DFT results

cubic ordered Mg0.5Zn0.5Sc2Se4 in F-43m, No. 216 / PET-OMat-S (machine-learned potential) / B0 58 GPa
monoclinic ordered Hf0.5Zr0.5O2 in Pc, No. 7 / RPBE / calculated bandgap energy 3.71 eV